DFT results

LDA run on Ag2ZnGeS4 [I-4, #82], ε_biax = +1.5% in the (001) plane, all other strains zero finished: mean nearest-neighbour distance = 2.319 Å, shortest Ag nearest-neighbour distance = 2.480 Å, distance from silver to the furthest atom in its first coordination sphere = 2.509 Å
PBE run on rock-salt PbSe [Fm-3m, #225], ε_biax = +1.6% in the (001) plane, all other strains zero finished: mean nearest-neighbour distance = 3.106 Å, shortest Se nearest-neighbour distance = 3.106 Å, distance from selenium to the furthest atom in its first coordination sphere = 3.156 Å
PBEsol run on MnFeNi6 [P4/mmm], on the lattice of MnFePd6 finished: mean nearest-neighbour distance = 2.664 Å, mean distance between the nickel site and the 12 closest atoms = 2.715 Å
PBEsol run on PtIr3GeSi3 [Pm], +2.4% uniaxial strain along [010], other dimensions held finished: mean nearest-neighbour distance = 2.427 Å, shortest Si nearest-neighbour distance = 2.398 Å, distance from silicon to the furthest atom in its first coordination sphere = 2.888 Å
PBE run on Mn3Ni9Ga4 [P4/mmm, #123], ε_biax = +1.6% in the (001) plane, all other strains zero finished: mean nearest-neighbour distance = 2.540 Å, shortest Ga nearest-neighbour distance = 2.538 Å, distance from gallium to the furthest atom in its first coordination sphere = 2.729 Å
PBE run on MnNiAgCd [P4mm] finished: mean nearest-neighbour distance = 2.723 Å, a = 3.311 Å, mean distance between the cadmium site and the 12 closest atoms = 2.894 Å
PBE run on Pb2ZrTiO6 [P4mm], -3% uniaxial strain along [001], other dimensions held finished: mean nearest-neighbour distance = 2.050 Å, shortest Pb nearest-neighbour distance = 2.545 Å, distance from lead to the furthest atom in its first coordination sphere = 2.545 Å
PBE run on MgZn4CuO6 [P3m1], on the lattice of MgZn4CdO6 finished: mean nearest-neighbour distance = 2.026 Å, mean distance between the copper site and the 4 closest atoms = 2.036 Å
PBE run on Ce2Cl3Br3 [Pm], -3.6% uniaxial strain along [010], other dimensions held finished: mean nearest-neighbour distance = 2.920 Å, shortest Cl nearest-neighbour distance = 2.853 Å, distance from chlorine to the furthest atom in its first coordination sphere = 3.648 Å
PBEsol run on WTeO6 [P4mm] (remark: doubtful) finished: mean nearest-neighbour distance = 1.892 Å
PBEsol run on In4GaPAs4 [R3m], +2.4% uniaxial strain along [0001], other dimensions held finished: mean nearest-neighbour distance = 2.567 Å, shortest P nearest-neighbour distance = 2.391 Å, distance from phosphorus to the furthest atom in its first coordination sphere = 2.582 Å
PBEsol run on Al4P3As [I-42m], +1% biaxial strain in the (001) plane, other dimensions held finished: mean nearest-neighbour distance = 2.395 Å, shortest P nearest-neighbour distance = 2.383 Å, distance from phosphorus to the furthest atom in its first coordination sphere = 2.394 Å
PBE run on Zr10Al3Sb3 [P-62m], +2.4% biaxial strain in the (0001) plane, other dimensions held finished: mean nearest-neighbour distance = 2.907 Å, shortest Sb nearest-neighbour distance = 2.968 Å, distance from antimony to the furthest atom in its first coordination sphere = 3.415 Å
PBE run on Rb2NiTe2 [Immm, #71], under uniaxial strain of +2% in the [010] direction, other dimensions fixed finished: mean nearest-neighbour distance = 3.019 Å, shortest Rb nearest-neighbour distance = 3.699 Å, distance from rubidium to the furthest atom in its first coordination sphere = 4.750 Å
PBE run on MnFe2Co [C2/m], -3.6% uniaxial strain along [100], other dimensions held finished: mean nearest-neighbour distance = 2.374 Å, shortest Mn nearest-neighbour distance = 2.369 Å, distance from manganese to the furthest atom in its first coordination sphere = 2.460 Å
PBEsol run on Ba3SrTa2O9 [P-3m1, #164], ε_biax = +1.6% in the (11-20) plane, all other strains zero finished: mean nearest-neighbour distance = 2.171 Å, shortest Sr nearest-neighbour distance = 2.409 Å, distance from strontium to the furthest atom in its first coordination sphere = 2.430 Å